[r²SCAN] AgGaTe2 in I-42d, Ti substituting for Ag, 1 in 8 (remark: doubtful: the moment doesn't fit the electron count, so bands are partly filled on this k-mesh): net spin magnetization integrated over the cell = 2.777 μ_B, maximum local spin moment = 1.674 μ_B
[LDA] Sn5S8Se2 in P-3m1, Cl substituting for S (site 3 of 4), 1 in 24 (remark: doubtful): net spin magnetization integrated over the cell = 0.000 μ_B, maximum local spin moment = 0.000 μ_B
[r²SCAN] barium nickelate in P6₃mc, No. 186, Mg-on-Ni substitution (MgNi), sublattice concentration 1/6: net spin magnetization integrated over the cell = 2 μ_B, maximum local spin moment = 0.173 μ_B
[r²SCAN+rVV10] MoS₂Se₆W₃ in P6̄m2, No. 187, neutral Mo self-interstitial (Moᵢ), 36-atom host supercell (remark: doubtful): net spin magnetization integrated over the cell = 0.417 μ_B, maximum local spin moment = 0.148 μ_B
[MGGAC] AcCsTe₂ in R3̄m, No. 166, Sb-on-Te substitution (SbTe), x_Sb = 25%: net spin magnetization integrated over the cell = 1.005 μ_B, maximum local spin moment = 0.357 μ_B
[LDA] HfO₈Sn₃ in Immm, No. 71, neutral missing Sn atom (VSn) (site 1 of 2), 24-atom host supercell: net spin magnetization integrated over the cell = 3.986 μ_B, maximum local spin moment = 0.650 μ_B
[r²SCAN] S₈Sn₂TiV in C2/m, No. 12, neutral vanadium self-interstitial, 24-atom host supercell: net spin magnetization integrated over the cell = 6.947 μ_B, maximum local spin moment = 2.413 μ_B
[r²SCAN+rVV10] Bi₂MnO₆Pd in R3, No. 146, Cr-on-Mn substitution (CrMn), sublattice concentration 1/4 (remark: not the ground state; doubtful: the moment doesn't fit the electron count, so bands are partly filled on this k-mesh): net spin magnetization integrated over the cell = 12.33 μ_B, maximum local spin moment = 2.943 μ_B
[r²SCAN] GaIn₃N₄ in P4̄m2, No. 115, Pb-on-Ga substitution (PbGa), sublattice concentration 1/8 (remark: doubtful: the moment doesn't fit the electron count, so bands are partly filled on this k-mesh): net spin magnetization integrated over the cell = 0.750 μ_B, maximum local spin moment = 0.107 μ_B
[r²SCAN] M-type GdTaO4 in C2/c, Nb substituting for Ta, 1 in 4: net spin magnetization integrated over the cell = 28 μ_B, maximum local spin moment = 6.751 μ_B
[vdW-DF-cx] Cd₂Mg₂S₃Te in P3m1, No. 156, P-on-Te substitution (PTe), sublattice concentration 1/4 (remark: doubtful: the moment doesn't fit the electron count, so bands are partly filled on this k-mesh): net spin magnetization integrated over the cell = 0.557 μ_B, maximum local spin moment = 0.092 μ_B
[GGA-PBEsol] scandium niobate in C2/m, No. 12, Cd-on-Sc substitution (CdSc), sublattice concentration 1/6: net spin magnetization integrated over the cell = 1 μ_B, maximum local spin moment = 0.168 μ_B
[AK13] thortveitite-type scandium pyrogermanate, Li-on-Ge substitution (LiGe), x_Li = 12.5%: net spin magnetization integrated over the cell = 3 μ_B, maximum local spin moment = 0.649 μ_B
[r²SCAN+rVV10] magnesium orthosilicate in P3̄m1, No. 164, Au-on-Si substitution (AuSi), sublattice concentration 1/6: net spin magnetization integrated over the cell = 1 μ_B, maximum local spin moment = 0.623 μ_B
[r²SCAN] cryolite (sodium aluminum fluoride), neutral missing Na atom (VNa) (8-fold site), 40-atom host supercell: net spin magnetization integrated over the cell = 1 μ_B, maximum local spin moment = 0.110 μ_B
[GGA-PBEsol] Gd₃InO₆ in Cmc2₁, No. 36, neutral missing Gd atom (VGd) (site 1 of 2), 40-atom host supercell: net spin magnetization integrated over the cell = 74 μ_B, maximum local spin moment = 6.814 μ_B
[r²SCAN] chalcopyrite cadmium germanium phosphide in I4̄2d, No. 122, Si-on-P substitution (SiP), sublattice concentration 1/16: net spin magnetization integrated over the cell = 1 μ_B, maximum local spin moment = 0.243 μ_B
[GGA-PBEsol] Al₂MnO₈W in Cmmm, No. 65, neutral missing O atom (VO) (next to 1 Al, 1 Mn and 1 W), 48-atom host supercell: net spin magnetization integrated over the cell = 12 μ_B, maximum local spin moment = 3.093 μ_B
[HSEsol] Cd3Zn4O7 in R3m, neutral Cd vacancy (site 2 of 3), 42-atom cell (remark: doubtful): net spin magnetization integrated over the cell = 2 μ_B
[BEEF-vdW] silicon dioxide in Ibam, No. 72, Ir-on-Si substitution (IrSi) (site 1 of 2), x_Ir = 8.33%: net spin magnetization integrated over the cell = 1.001 μ_B, maximum local spin moment = 0.625 μ_B
[GGA-PBEsol] HfO₈SrV₂ in P1̄, No. 2, neutral missing vanadium atom (Va_V), 36-atom host supercell: net spin magnetization integrated over the cell = 1 μ_B, maximum local spin moment = 0.300 μ_B
[r²SCAN] clinoenstatite-type magnesium metagermanate, P-on-O substitution (PO) (site 2 of 3), sublattice concentration 1/24: net spin magnetization integrated over the cell = 1 μ_B, maximum local spin moment = 0.380 μ_B
[r²SCAN] GaAl5As2Sb4 in P3m1, neutral Ga vacancy, 48-atom cell (remark: doubtful: the moment doesn't fit the electron count, so bands are partly filled on this k-mesh): net spin magnetization integrated over the cell = 0.778 μ_B, maximum local spin moment = 0.169 μ_B
[r²SCAN+rVV10] wurtzite-stannite Cu₂HgS₄Si, Cr-on-Si substitution (CrSi), sublattice concentration 1/4: net spin magnetization integrated over the cell = 2 μ_B, maximum local spin moment = 2.219 μ_B
[r²SCAN+D3(BJ)] Br₂Cl₂Hf in P2/c, No. 13, Bi-on-Hf substitution (BiHf), sublattice concentration 1/6: net spin magnetization integrated over the cell = 1 μ_B, maximum local spin moment = 0.175 μ_B
[r²SCAN] Y2LuScO6 in P-6m2, N substituting for O (next to 3 Lu), 1 in 18: net spin magnetization integrated over the cell = 1 μ_B, maximum local spin moment = 0.634 μ_B
[optB86b-vdW] sulphur trioxide in P2₁/c, No. 14, Sb-on-S substitution (SbS), sublattice concentration 1/8: net spin magnetization integrated over the cell = 0.999 μ_B, maximum local spin moment = 0.565 μ_B
[GGA-PBEsol] DyK₃O₈V₂ in P3̄m1, No. 164, P-on-O substitution (P_O) (2-fold site), x_P = 12.5% (remark: not the ground state): net spin magnetization integrated over the cell = 6 μ_B, maximum local spin moment = 4.918 μ_B
[r²SCAN+rVV10] Ca4IrO6 in R-3c, Rh substituting for Ir, 1 in 4: net spin magnetization integrated over the cell = 4 μ_B, maximum local spin moment = 0.681 μ_B
[LAK] RbBeCl3 in Cmc21, neutral F interstitial, 30-atom cell: net spin magnetization integrated over the cell = 1 μ_B, maximum local spin moment = 0.416 μ_B
[SCAN+rVV10] CaGe₂O₅ in P1̄, No. 2, Ta-on-Ca substitution (TaCa), sublattice concentration 1/4: net spin magnetization integrated over the cell = 1 μ_B, maximum local spin moment = 0.229 μ_B
[GGA-PBEsol] Ga3Al2N5 in Imm2, Cd substituting for Ga (site 1 of 2), 1 in 15 (remark: doubtful): net spin magnetization integrated over the cell = 0.393 μ_B, maximum local spin moment = 0.085 μ_B